Q: What does rev-vdW-DF2//r2SCAN+rVV10 give for Mo(CO)6 adsorbed on a full inhibitor layer of aniline (bound by aniline → C6H6N* + ½ H2; 4.5 per nm²) on clean TiN(100) (1.78 nm² supercell) (remark: not checked against measurements)?
A: The non-dissociative adsorption energy (negative if bound) is -0.24 eV.

Task: estimate the ωB97M-V//r2SCAN+rVV10 result for HfCl4 adsorbed on a full inhibitor layer of octylphosphonic acid (bound by OctPO3H2 + OH* → PC8H17O3* + H* + H2O; 5.0 per nm²), less one molecule per cell, on a-HfO2 (6.7 OH/nm²) (1.19 nm² supercell) (remark: not checked against measurements; includes a rearrangement of the surface; one patch of a glass that a learned potential made; the reference layer relaxed to a lower form).
Answer: non-dissociative adsorption energy (negative if bound) -1.90 eV

Task: estimate the HSE06-D3(BJ)//r2SCAN+rVV10 result for the reaction Mo(CO)3(cht·H)* + H2 → MoH(CO)3(cht·H)* + H* (with that H on an atom that held the fragment) on methylated amorphous SiO2 (a model of SiOCH), with 2.8 Si-CH3 and 1.4 OH per nm², carrying the product of O-H* + Mo(cht)(CO)3 → O-Mo(CO)3(cht·H)* (1.45 nm² cell) (remark: not checked against measurements; a higher saddle may lie on the way; one patch of a glass that a learned potential made; the precursor's own reaction is doubtful; the slab may have a lower form).
Answer: activation barrier relative to the adsorbed state 0.99 eV and transition-state level, with the zero of energy at the separated reactants 0.89 eV

Q: What does rev-vdW-DF2//r2SCAN+rVV10 give for the reaction [C6H5N]H* + InCp → [C6H5N]In* + CpH (InCp = (cyclopentadienyl)indium) at a full inhibitor layer of aniline (bound by aniline → C6H6N* + ½ H2; 2.6 per nm²) on bare Mo(110) (1.54 nm² cell) (remark: not checked against measurements; an unconfirmed saddle)?
A: The transition-state level, with the zero of energy at the separated reactants is 1.21 eV and the activation barrier relative to the adsorbed state is 1.71 eV.